[r²SCAN+rVV10] triclinic C2H10N2Nd2O16S4 (space group P-1) (remark: 4f levels left out): band-gap shift per unit pressure = 37.3 meV/GPa, calculated derivative of the band gap with respect to ln V = -1.72 eV, calculated rate of change of the minimum vertical gap with the natural logarithm of volume = -2.07 eV, bulk modulus = 46.1 GPa
[r²SCAN+rVV10] monoclinic CeCsI8Rb2 (space group P2/m): EFG tensor eigenvalue V_zz for Cs = -1.91 ×10²¹ V/m², asymmetry parameter of the electric field gradient at Cs = 0.84, abs(C_Q) for Cs = 0.159 MHz, max. NQR freq. (Cs) = 0.031 MHz, EFG tensor eigenvalue V_zz for Rb = -1.92 ×10²¹ V/m², asymmetry parameter of the electric field gradient at Rb = 0.56
[r²SCAN+rVV10] Ta3S2 (space group I4/mmm): average Ta Bader charge = 0.76 e, average S Bader charge = -1.14 e
[r²SCAN] hexagonal Ag2BaZn3 (space group P6/mmm): density of electronic states at ε_F = 0.48 per eV per atom
[r²SCAN] tetragonal Ru2ZnZr3 (space group P4/mmm): real part of the dielectric function at 633 nm = 0.57, optical dielectric constant (imaginary part, 633 nm) = 26
[r²SCAN+U] orthorhombic CaCr2LaO6 (space group Pmn21): oxygen 2p occupation number per atom = 5.0, occupied O 2p band centre relative to the VBM = -3.11 eV
[r²SCAN] tetragonal B2N3Ni2Zr3 (space group I4/mmm): Ni 3d PDOS at E_F (states/eV/Ni atom) = 0.44, Zr 4d PDOS at E_F (states/eV/Zr atom) = 0.44, B 2p PDOS at E_F (states/eV/B atom) = 0.12, N 2p PDOS at E_F (states/eV/N atom) = 0.079
[r²SCAN+rVV10] monoclinic Ba3N2Si2 (space group P21/m): Im ε_inter at ħω = 3 eV = 6.8, Im ε_inter at ħω = 5 eV = 5.6